Nb$_2$WAlC$_2$ in P6$_3$mc, #186, neutral missing C atom (next to 6 Nb), 48-atom simulation cell, with respect to the elemental phases
functional: hybrid DFT (HSE06)
remark: doubtful: it includes the strain energy of another functional's geometry
E$_{form}$: 1.5 eV

ordered Mg$_{0.5}$Zn$_{1.5}$SiO$_4$ in Imm2, #44, neutral Si-on-Zn antisite defect (4-fold site), 28-atom simulation cell, with respect to the elemental phases
functional: DFT (r2SCAN)
E$_{form}$: 3.0 eV

cadmium tin arsenide in P$\bar{4}$m2, #115, neutral missing As atom, 32-atom simulation cell, with respect to the elemental phases
functional: SevenNet-l3i5 (machine-learned potential)
E$_{form}$: 1.1 eV

ZnSnSiO$_5$ in Amm2, #38, neutral missing Zn atom (2-fold site), 48-atom simulation cell, with respect to the elemental phases
functional: MACE-MPA-0 (machine-learned potential)
E$_{form}$: 3.4 eV

Pt$_5$NiAl$_9$ in P3m1, #156, neutral missing Al atom (site 1 of 9), 45-atom simulation cell, with respect to the elemental phases
functional: DFT (r2SCAN)
E$_{form}$: 2.4 eV

In$_3$Al$_4$P$_2$As$_5$ in Cm, #8, neutral missing Al atom (site 1 of 4), 42-atom simulation cell, with respect to the elemental phases
functional: DFT-PBEsol
remark: doubtful
E$_{form}$: 4.1 eV

Mg$_4$In$_2$N in I4$_1$/amd, #141, neutral missing In atom, 28-atom simulation cell, with respect to the elemental phases
functional: WC
remark: doubtful: it includes the strain energy of another functional's geometry
E$_{form}$: 1.4 eV

Cu$_2$Si in P$\bar{6}$2m, #189, neutral interstitial H, 27-atom supercell, Cu-rich conditions
functional: PET-OMat-S (machine-learned potential)
E$_{form}$: 1.2 eV

Fe$_3$Pt$_{13}$ in Amm2, #38, neutral missing Fe atom (next to 3 Fe and 9 Pt), 32-atom supercell, Fe-rich conditions
functional: DFT (r2SCAN)
remark: doubtful: it includes the strain energy of another functional's geometry
E$_{form}$: 1.6 eV

Ga7N3As4 in R3, neutral Ga vacancy (site 1 of 3), 42-atom cell, from the pure elements
functional: DFT (r2SCAN)
E$_{form}$: 3.0 eV

RhPdCuAl in F-43m, neutral Al-on-Rh antisite, 32-atom cell, from the pure elements
functional: PET-OMAD-S (machine-learned potential)
E$_{form}$: 0.6 eV

ordered Hf$_{0.5}$Ti$_{3.5}$CN in Pmm2, #25, neutral missing C atom (site 1 of 2), 36-atom simulation cell, with respect to the elemental phases
functional: hybrid DFT (HSE06)
remark: doubtful: it includes the strain energy of another functional's geometry
E$_{form}$: 2.9 eV

FrCu$_3$S$_2$ in P$\bar{3}$m1, #164, neutral interstitial Li, 36-atom simulation cell, with respect to the elemental phases
functional: DFT-PBEsol
E$_{form}$: 0.3 eV

ScHfZr$_2$N$_4$ in P2/m, #10, neutral missing Sc atom, 32-atom simulation cell, with respect to the elemental phases
functional: DFT-PBEsol
E$_{form}$: 4.2 eV

LaTaN$_2$O in Pbcm, #57, neutral O self-interstitial, 40-atom simulation cell, with respect to the elemental phases
functional: r2SCAN+D3(BJ)
E$_{form}$: -0.3 eV

Mg3Y3PdAuCu in P3, neutral Y interstitial, 27-atom cell, from the pure elements
functional: PET-OMat-S (machine-learned potential)
remark: doubtful: a label or description may not fit the structure that was computed
E$_{form}$: 2.8 eV

PbSn3S4 in Pm, neutral Pb interstitial, 32-atom cell, from the pure elements
functional: rVV10
E$_{form}$: 2.8 eV

VSn$_4$S$_5$Se$_5$ in P3m1, #156, neutral interstitial Li, 45-atom simulation cell, with respect to the elemental phases
functional: HSE06+D3(BJ)
remark: doubtful: it includes the strain energy of another functional's geometry
E$_{form}$: -1.8 eV

inverse spinel nickel ferrite in Imma, #74, neutral Fe-on-Ni antisite defect, 28-atom simulation cell, with respect to the elemental phases
functional: DFT (r2SCAN)
E$_{form}$: -0.7 eV

ordered Mg$_{0.4}$Zn$_{0.6}$S in Imm2, #44, neutral S self-interstitial, 30-atom simulation cell, with respect to the elemental phases
functional: r2SCAN+D3(BJ)
remark: doubtful: it includes the strain energy of another functional's geometry
E$_{form}$: 1.5 eV

Rb$_2$PdSe$_2$ in Immm, #71, neutral missing Rb atom, 35-atom simulation cell, with respect to the elemental phases
functional: DFT-PBEsol
E$_{form}$: 2.3 eV

LiBa5Nb4O15 in R-3m, neutral Nb vacancy (6-fold site), 25-atom cell, from the pure elements
functional: DFT-PBEsol
E$_{form}$: 14.4 eV

ordered Hf$_{0.75}$Zr$_{0.25}$Se$_{1.75}$Te$_{0.25}$ in P3m1, #156, neutral missing Se atom (site 5 of 7), 36-atom simulation cell, with respect to the elemental phases
functional: vdW-DF-cx
remark: doubtful: it includes the strain energy of another functional's geometry
E$_{form}$: 4.0 eV

In3GaAl4N8 in P3m1, neutral Li interstitial, 48-atom cell, from the pure elements
functional: DFT (r2SCAN)
E$_{form}$: 1.8 eV

RbAlSbH in R3m, #160, neutral missing H atom, 32-atom simulation cell, with respect to the elemental phases
functional: DFT (r2SCAN)
E$_{form}$: 1.1 eV

Pb$_7$S$_2$Se$_2$Te$_3$ in C2/m, #12, neutral Te-on-Se antisite defect, 42-atom simulation cell, with respect to the elemental phases
functional: SCAN+rVV10
remark: doubtful: it includes the strain energy of another functional's geometry
E$_{form}$: 0.4 eV

Sr$_3$LaFe$_4$O$_{12}$ in Im$\bar{3}$m, #229, neutral interstitial C, 40-atom simulation cell, with respect to the elemental phases
functional: r2SCAN+rVV10
remark: doubtful: it includes the strain energy of another functional's geometry
E$_{form}$: 2.5 eV

Pt$_9$ZnIn$_2$ in P4/mmm, #123, neutral missing Pt atom (site 1 of 4), 24-atom simulation cell, with respect to the elemental phases
functional: DFT-PBEsol
E$_{form}$: 1.9 eV

Ti$_2$MoAlC$_2$ in P6$_3$mc, #186, neutral missing Al atom, 48-atom simulation cell, with respect to the elemental phases
functional: r2SCAN+SOC
remark: doubtful: it includes the strain energy of another functional's geometry
E$_{form}$: 3.2 eV

PtPdAl in Pnma, neutral Pt-on-Pd antisite, 24-atom cell, from the pure elements
functional: OFR2
remark: doubtful: it includes the strain energy of another functional's geometry
E$_{form}$: 0.0 eV

In$_3$N$_2$P in P1, #1, neutral In self-interstitial, 24-atom simulation cell, with respect to the elemental phases
functional: DFT-PBEsol
remark: doubtful: it includes the strain energy of another functional's geometry
E$_{form}$: 3.3 eV

Hf$_2$TaSe$_6$, neutral missing Hf atom in a sheet, 27-atom simulation cell, with respect to the elemental phases
functional: DFT-PBEsol
E$_{form}$: 5.4 eV